Calculated properties

Ti2Ta3C3Sn2 (space group P3m1, #156) by GGA-PBEsol => E_form 0.5 eV atom⁻¹
HgSnN2 (space group R3m), +2.4% uniaxial strain along [11-20] by PET-MAD-S 1.6 (machine-learned potential) => mean atomic volume 16 Å^3/atom